At the HSE06-D3(BJ)//r²SCAN+rVV10 with a ωB97M-V cluster correction level, the etch step (*Si)Si(OH)3 + H(g) → *Si• + SiH(OH)3(g) (H• breaking the last Si-Si back bond) on Si(111), with one H on each top Si atom (1.15 nm² cell) (remark: not checked against measurements) shows a reactant adsorption energy (negative if bound) of 0.02 eV, an energy of the separated products relative to the separated reactants of -0.92 eV, a relative energy of the adsorbed product state (separated reactants = 0) of -1.31 eV and a desorption energy E_des of the volatile product of 0.40 eV.